| Crystal | Symmetry | Functional | Remark | Net moment [μB/atom] |
|---|---|---|---|---|
| CaSnTe2 | Pm, monoclinic | r2SCAN+rVV10 | - | 0.0 |
| InGa3N4 | Cmc21 | r2SCAN | - | 0.0 |
| GeSi8As7 | P2/m, monoclinic | r2SCAN0 | - | 0.0 |
| Pb4Zr3TiO12 | Cm | HSE06 | - | 0.0 |
| V2WO8 | P21/c, monoclinic | r2SCAN+U | - | 0.0 |
| Hf4C3S | P63/mmc | r2SCAN | - | 0.0 |
| Co2Be2Si | I4/mmm, tetragonal | PBEsol | the magnetic order is undecided | 0.1 |
| Ca2Bi2TiTa2O12 | P1 | r2SCAN | - | 0.0 |
| ScIn2S4 | Imma | r2SCAN+rVV10 | - | 0.0 |
| Sm4Cu3MoO12 | P21/m, monoclinic | r2SCAN+U | 4f moments left out | 0.0 |
| Zr7N6F2 | P-3m1, trigonal | r2SCAN | - | 0.0 |
| ScBe6C4 | R-3m, rhombohedral | r2SCAN | - | 0.0 |